Computed values

1. vanadium ruthenium iridium oxide (VRu2IrO8) (Imm2), pressure: 10 GPa: DFT-PBEsol density of states within about 0.4 eV of the Fermi energy 0.477 states/eV per atom
2. ordered Zr0.5Ti0.5N (P4/mmm), pressure: 6 GPa: DFT-PBEsol lowest q = 0 optical phonon frequency ν_opt (minus sign if imaginary) 231.2 cm-1
3. GeGaSbTe4, ultrathin sheet: DFT-PBE (remark: doubtful) ionization energy 5.01 eV
4. Ga3PAs2 (Imm2): DFT-PBEsol bulk modulus B 74 GPa
5. Co12ZnAl3 intermetallic (P4/mmm): PET-OMat-S (machine-learned potential) formation energy from the elements -0.11 eV/atom
6. PdAu2Sn intermetallic (F-43m): DFT-PBE cell volume per atom 18.6 Å³ per atom
7. Cd2SbI, sheet: DFT-PBE formation energy from the elements -0.25 eV/atom
8. strontium lanthanum scandium oxide (SrLaScO4) (I4mm): MACE-MPA-0 (machine-learned potential) lowest q = 0 optical phonon frequency ν_opt (minus sign if imaginary) -76.88 cm-1
9. AgCu2Al intermetallic (F-43m): DFT (LDA) formation energy from the elements -0.09 eV/atom
10. filled skutterudite LaFe4P12, +0.75% (001) biaxial strain: DFT (LDA) ΔE vs. the undeformed cell 1.961 meV atom⁻¹, mean biaxial stress (tension positive) 3.000 GPa
11. tantalum vanadium carbide (TaVC2) (P4/mmm): DFT-PBE second-order elastic constant C13 128.9 GPa, second-order elastic constant C33 669.2 GPa, second-order elastic constant C44 177.0 GPa
12. HfF2I2 (Cmmm): PET-OMAD-S+D3(BJ) (machine-learned potential) cell volume per atom 29.4 Å³ per atom
13. HfZrTiN3 (P3m1), -3% biaxial strain in the (0001) plane: vdW-DF2 (remark: doubtful: the k-mesh, or the interpolation on it, may be too coarse) density of states within about 0.2 eV of the Fermi energy 0.338 states/eV per atom
14. In4Te2SeS (P3m1): PBE+D3(BJ) (remark: without LO-TO splitting) highest phonon wavenumber at q = 0 (without LO–TO splitting) 226 cm-1
15. Hf2CSi (R-3m): PET-OMat-S (machine-learned potential) (remark: without LO-TO splitting) highest phonon wavenumber at q = 0 (without LO–TO splitting) 565 cm-1
16. Ti3Ni3Al2 intermetallic (Pm): DFT-PBEsol unit cell dimension a 5.060 Å, length of lattice vector b 4.170 Å, c 5.301 Å, ρ 5.840 g/cm3, avg. NN distance r_NN 2.499 Å, angle between the a and c axes of the conventional cell 108.2 °
17. delta′-NbN (P6_3/mmc), +1.6% [0001] uniaxial strain: PET-MAD-S 1.6 (machine-learned potential) ΔE vs. the undeformed cell 4.845 meV atom⁻¹, uniaxial normal stress (compression negative) 9.282 GPa
18. ordered Hf0.5Zr0.5Si (Pmc2_1), +1.6% (010) biaxial strain: DFT-PBE maximum first-shell Hf–neighbour separation r_max 2.929 Å, relative change in the (010) interplanar spacing -0.823 %
19. Y2GeSiO7 (Cm), (010)-plane biaxial strain: +1.5%, cell clamped out of plane: DFT-PBE (remark: doubtful) directionally averaged hole effective mass (harmonic mean) 2.622 mₑ
20. LaFePtGa2 intermetallic (I-4m2): MACE-MPA-0 (machine-learned potential) second-order elastic constant C44 30.11 GPa
21. TiSeTe (P-3m1), +1% biaxial strain in the (0001) plane: PBE+D3(BJ) density of states within about 0.2 eV of the Fermi energy 0.451 states/eV per atom, ΔE vs. the undeformed cell 1.072 meV atom⁻¹, mean biaxial stress (tension positive) 1.018 GPa
22. LaYAl2O6 (R32): DFT-PBE electron effective mass m* 1.31 mₑ
23. YPb2BiO6 (Fm-3m): DFT-PBE electron effective mass m* 0.33 mₑ
24. Co5Ni2SiGe3 (P-6m2), at 9 GPa: DFT-r2SCAN magnetic moment per atom 0.35 Bohr magnetons per atom